DFT results

AgYBaS3 (#11); r2SCAN+rVV10; average QTAIM atomic volume of Ag 18.4 Å3; average QTAIM atomic volume of Ba 26.5 Å3; average QTAIM atomic volume of Y 14.4 Å3; average QTAIM atomic volume of S 30.0 Å3
RbAlN4H8 (#85); r²SCAN; bandgap (r2SCAN, SOC not included) 3.91 eV
InTiZr2O (#123); r²SCAN; main component Vzz of the EFG tensor at O -2.89 ×10²¹ V/m²; ηQ(O) 0.00; magnitude of the O quadrupole coupling constant 1.79 MHz; highest O NQR frequency 0.538 MHz
Cu3Pd2Sr (#191); r²SCAN; main component Vzz of the EFG tensor at Sr 8.23 ×10²¹ V/m²; ηQ(Sr) 0.00; magnitude of the Sr quadrupole coupling constant 60.7 MHz; highest Sr NQR frequency 10.1 MHz; main component Vzz of the EFG tensor at Pd -6.04 ×10²¹ V/m²; ηQ(Pd) 0.00